Calculated properties

According to r2SCAN, a Ga atom (bonded to 4 O; 3.33 Å from the defect) at an O vacancy holding two H (charge 0; as two H on metals; the missing O was bonded to 3 Ga; nearest metals Ga at 2.0 Å, Ga at 2.1 Å, Ga at 2.5 Å, Ga at 3.4 Å and In at 3.5 Å) in amorphous indium gallium oxide with an atomic In:Ga ratio of 1:5 (remark: such values missed their lab check; a learned potential made the glass) has a quadrupole coupling C_Q of ⁷¹Ga of 15.0 MHz and a field-gradient asymmetry η of 0.76. According to HSE06 on r²SCAN geometries, a Ga atom (bonded to 5 O; 3.25 Å from the defect) at interstitial H (charge +1; as a hydroxyl; nearest metals Ga at 2.5 Å, Ga at 2.5 Å, Ga at 2.8 Å, Ga at 2.9 Å and Ga at 3.2 Å) in amorphous form of Ga2O3 (remark: such values missed their lab check; a learned potential made the glass; includes a lasting rearrangement of the glass) has a quadrupole coupling C_Q of ⁷¹Ga of -9.5 MHz. At the HSE06 on r²SCAN geometries level, a Ga atom (bonded to 5 O at 1.79 to 2.28 Å) in amorphous Ga-Zn oxide (Ga:Zn = 5:1) (defect-free, quenched sample 5) (remark: such values missed their lab check; a learned potential made the glass) shows a quadrupole coupling C_Q of ⁷¹Ga of -19.7 MHz. At the r2SCAN level, a Ga atom (bonded to 4 O; 3.28 Å from the defect) at an O vacancy holding two H (charge 0; as two H on metals; the missing O was bonded to 2 Ga and 1 Zn; nearest metals Ga at 1.7 Å, Ga at 1.9 Å, Zn at 2.0 Å, Zn at 3.0 Å and Ga at 3.1 Å) in amorphous gallium zinc oxide with an atomic Ga:Zn ratio of 2:1 (remark: such values missed their lab check; a learned potential made the glass) shows a quadrupole coupling C_Q of ⁷¹Ga of -16.5 MHz and a field-gradient asymmetry η of 0.66. According to r2SCAN, a Ga atom (bonded to 5 O; 3.12 Å from the defect) at interstitial H (charge -1; as H on metal; nearest metals Ga at 1.7 Å, In at 2.1 Å, Ga at 2.5 Å, Ga at 3.1 Å and Ga at 3.4 Å) in amorphous In-Ga oxide (In:Ga = 1:2) (remark: such values missed their lab check; a learned potential made the glass; usually not the lowest form at this charge) has a quadrupole coupling C_Q of ⁷¹Ga of 15.4 MHz and a field-gradient asymmetry η of 0.34.